DFT results

We ran a mean-field microkinetic model on optB88-vdW//rev-vdW-DF2 (worse than guessing on published processes) on thermal ALD of Rh on Rh(111) from RhH(PF3)4, then N2O (doses: 10 Pa for 2 s then 100 Pa for 10 s, with 5 s purges) (remark: this model missed its lab check; self-limited growth; the precursor alone deposits more if its residues can form a compound; growth that counts as self-limited may still rise with the dose) and found that its net Rh growth per cycle (300 °C) is 14 atoms/nm².
When plasma-free, thermal ALD of MnP-type RhSi on its own Si-terminated (011) face (indexed with b < a < c), dosing RhF₆ before SiH₃N(CH₃)₂ (doses: 10 Pa for 2 s then 100 Pa for 10 s, with 5 s purges) is calculated with a mean-field microkinetic model on rev-vdW-DF2 (worse than guessing on published processes) (remark: this model missed its lab check; some by-products' volatility is assumed; saturation is unsure, as dense layers rebuild the surface; by-products leave only because the model's crowding weakens their binding; self-limited growth, with solid C favoured; the amount may depend on the film's assumed reach), the net Rh growth per cycle (200 °C) is 8.9 atoms/nm², the net Si growth per cycle (200 °C) is 12 atoms/nm², the net Rh growth per cycle (300 °C) is 11 atoms/nm², the net Si growth per cycle (300 °C) is 15 atoms/nm², the net Rh growth per cycle (400 °C) is 10 atoms/nm² and the net Si growth per cycle (400 °C) is 14 atoms/nm².